Calculated properties

uncovered (0001) face of ruthenium, surface Ru atom (bonded to 9 Ru, and to I of the adsorbate; level with the adsorbate-free surface's top heavy atom; one of 9 alike) beside reacted TiI4 (split into I3Ti (on Ru) and I (on Ru)), 0.99 nm⁻² coverage by r2SCAN on r2SCAN+rVV10 geometries (remark: other products may be lower) → ground-state Bader charge of Ru -0.01 e, final-state partial charge on Ru from Bader analysis, including the charge of the core hole -0.28 e, CLS_max − CLS_min for Ru 3d5/2 over like atoms (initial state) 0.13 eV